DFT results

1. HfZr3Nb4N8 (space group No. 187): DFT-LDA (remark: doubtful: it includes the strain energy of another functional's geometry) HfNbN2–ZrNbN2 mixing energy (P-6m2 endmembers as reference) 0.349 meV/atom
2. rhombohedral GeTe, Te_Ge[0] center, +1.6% biaxial (0001) strain, 32-atom supercell, Ge-rich conditions: vdW-DF (remark: doubtful: it includes the strain energy of another functional's geometry) formation enthalpy 1.33 eV